Calculated properties

Q: What does r2SCAN give for diffusion of interstitial Ga in baddeleyite (zirconium dioxide) (path: the lowest for long-range travel within one plane, charge +3) (remark: a rival form or path lies close; not checked against measurements)?
A: The migration volume ΔV$_{m}$ = ∂E$_{m}$/∂P is 3.5 Å^3, the rate of change of the diffusion barrier with equibiaxial tensile strain in the (001) plane is -98 meV/% and the strain coefficient of the migration energy under uniaxial tension along [100] is 50 meV/%.

Task: estimate the RPBE result for W-vacancy-assisted migration of W-site Zn in W (tungsten) (path: the lowest for long-range travel) (remark: the same calculation in PBEsol missed its lab check).
Answer: migration volume ΔV$_{m}$ = ∂E$_{m}$/∂P 1.1 Å^3, dE_m/dε for in-plane biaxial strain, (110) plane (ε > 0 in tension, min. over orientations) -75 meV/%, strain derivative of the migration barrier for biaxial strain in the (110) plane (tensile positive), maximum over orientations 34 meV/%, minimum strain derivative of the migration barrier over orientations, uniaxial stress along [100] (tensile strain positive) -11 meV/% and (∂E$_{m}$/∂ε)_max over orientations, uniaxial stress along [100], tension positive -5 meV/%

Q: What does PBEsol give for Be-vacancy-assisted migration of Be-site Cu in α-beryllium oxide (path: the lowest for long-range travel within one plane, charge -2) (remark: a rival form or path lies close; not checked against measurements)?
A: The migration volume ΔV$_{m}$ = ∂E$_{m}$/∂P is -0.2 Å^3.

Q: What does r2SCAN give for N migration by the vacancy mechanism in monoclinic HfO2 (P21/c) (path: the lowest for long-range travel along one line, on O's site, paired with a vacancy of O, charge +1) (remark: a rival form or path lies close; not checked against measurements)?
A: The migration volume ΔV$_{m}$ = ∂E$_{m}$/∂P is -3.3 Å^3, the rate of change of the diffusion barrier with equibiaxial tensile strain in the (001) plane is 27 meV/% and the strain coefficient of the migration energy under uniaxial tension along [100] is 17 meV/%.

Task: estimate the r2SCAN result for diffusion of interstitial Mn in Si (silicon) (path: the lowest for long-range travel, charge +1) (remark: this method missed its lab check).
Answer: migration volume ΔV$_{m}$ = ∂E$_{m}$/∂P 6.7 Å^3, dE_m/dε for in-plane biaxial strain, (001) plane (ε > 0 in tension, min. over orientations) -68 meV/%, strain derivative of the migration barrier for biaxial strain in the (001) plane (tensile positive), maximum over orientations -43 meV/%, minimum strain derivative of the migration barrier over orientations, uniaxial stress along [110] (tensile strain positive) -43 meV/% and (∂E$_{m}$/∂ε)_max over orientations, uniaxial stress along [110], tension positive -7 meV/%

Q: What does HSE06 give for O-vacancy-assisted migration of O-site N in alpha-aluminum oxide (R$\bar{3}$c) (path: the lowest for long-range travel, charge -1) (remark: a rival form or path lies close; a loosely converged saddle; not checked against measurements)?
A: The migration volume ΔV$_{m}$ = ∂E$_{m}$/∂P is 5.5 Å^3, the rate of change of the diffusion barrier with equibiaxial tensile strain in the (001) plane is -191 meV/%, the minimum strain derivative of the migration barrier over orientations, uniaxial stress along [100] (tensile strain positive) is -83 meV/% and the (∂E$_{m}$/∂ε)_max over orientations, uniaxial stress along [100], tension positive is -58 meV/%.

Task: estimate the PBEsol result for Pd migration by the vacancy mechanism in Ag (Fm-3m) (path: the lowest for long-range travel, on Ag's site, paired with a vacancy of Ag) (remark: a rival form or path lies close; this method missed its lab check).
Answer: migration volume ΔV$_{m}$ = ∂E$_{m}$/∂P 2.9 Å^3, dE_m/dε for in-plane biaxial strain, (111) plane (ε > 0 in tension, min. over orientations) -26 meV/%, strain derivative of the migration barrier for biaxial strain in the (111) plane (tensile positive), maximum over orientations -22 meV/%, minimum strain derivative of the migration barrier over orientations, uniaxial stress along [100] (tensile strain positive) -63 meV/% and (∂E$_{m}$/∂ε)_max over orientations, uniaxial stress along [100], tension positive 27 meV/%

Task: estimate the PBEsol result for N-vacancy-assisted migration of N-site S in GaN (gallium nitride) (path: the lowest for long-range travel within one plane, charge +2) (remark: the pair may not be bound; a rival form or path lies close; not checked against measurements).
Answer: migration volume ΔV$_{m}$ = ∂E$_{m}$/∂P 2.6 Å^3, rate of change of the diffusion barrier with equibiaxial tensile strain in the (001) plane -100 meV/%, minimum strain derivative of the migration barrier over orientations, uniaxial stress along [100] (tensile strain positive) -97 meV/% and (∂E$_{m}$/∂ε)_max over orientations, uniaxial stress along [100], tension positive 63 meV/%

Task: estimate the PBEsol result for Mo-vacancy-assisted migration of Mo-site Si in Mo (molybdenum) (path: the lowest for long-range travel) (remark: a rival form or path lies close; this method missed its lab check).
Answer: migration volume ΔV$_{m}$ = ∂E$_{m}$/∂P -0.4 Å^3, dE_m/dε for in-plane biaxial strain, (110) plane (ε > 0 in tension, min. over orientations) -42 meV/%, strain derivative of the migration barrier for biaxial strain in the (110) plane (tensile positive), maximum over orientations 59 meV/%, minimum strain derivative of the migration barrier over orientations, uniaxial stress along [100] (tensile strain positive) -15 meV/% and (∂E$_{m}$/∂ε)_max over orientations, uniaxial stress along [100], tension positive 12 meV/%

Q: What does HSE06 give for O migration by the vacancy mechanism in 3C-SiC (F-43m) (path: the lowest for long-range travel, on C's site, paired with a vacancy of C, charge +2) (remark: a rival form or path lies close; not checked against measurements)?
A: The migration volume ΔV$_{m}$ = ∂E$_{m}$/∂P is 4.6 Å^3, the dE_m/dε for in-plane biaxial strain, (001) plane (ε > 0 in tension, min. over orientations) is -212 meV/%, the strain derivative of the migration barrier for biaxial strain in the (001) plane (tensile positive), maximum over orientations is -3 meV/%, the minimum strain derivative of the migration barrier over orientations, uniaxial stress along [110] (tensile strain positive) is -171 meV/% and the (∂E$_{m}$/∂ε)_max over orientations, uniaxial stress along [110], tension positive is 134 meV/%.

Task: estimate the r2SCAN result for Ti-vacancy-assisted migration of Ti-site Si in anatase (titanium dioxide) (path: the lowest for long-range travel along one line, charge -4) (remark: a rival form or path lies close; not checked against measurements).
Answer: migration volume ΔV$_{m}$ = ∂E$_{m}$/∂P 3.2 Å^3, rate of change of the diffusion barrier with equibiaxial tensile strain in the (001) plane 187 meV/%, minimum strain derivative of the migration barrier over orientations, uniaxial stress along [100] (tensile strain positive) 62 meV/% and (∂E$_{m}$/∂ε)_max over orientations, uniaxial stress along [100], tension positive 90 meV/%

Q: What does HSE06 give for In migration by the interstitial mechanism in rutile SnO2 (P42/mnm) (path: the lowest for long-range travel along one line, charge +3) (remark: a rival form or path lies close; not checked against measurements)?
A: The migration volume ΔV$_{m}$ = ∂E$_{m}$/∂P is 0.4 Å^3, the rate of change of the diffusion barrier with equibiaxial tensile strain in the (001) plane is -20 meV/% and the strain coefficient of the migration energy under uniaxial tension along [100] is -4 meV/%.